| compound | system | functional | remark | O 1s binding energy shift without final-state effects, relative to the O average in the defect-free film [eV] | O 1s binding energy shift without final-state effects, relative to the same atom in the absence of the defect [eV] |
|---|---|---|---|---|---|
| am-InGaZnO₄ | O atom (bonded to 1 In, 1 Ga and 2 Zn; 3.23 Å from the defect) at an O vacancy holding one H (charge -1; as H on metal; the missing O was bonded to 1 In, 1 Ga and 1 Zn; nearest metals In at 1.5 Å, Ga at 1.6 Å, Ga at 2.6 Å, Ga at 3.5 Å and Ga at 3.6 Å) | DFT-r2SCAN | not checked against measurements; a learned potential made the glass; the structure isn't a minimum in HSE06; metals trap two of the electrons, and in HSE06 such forms are almost never as stable as charge +1; without the cell's charged background, about 0.2 eV higher per unit of positive charge; with the core hole its sign may differ | 0.57 | -0.18 |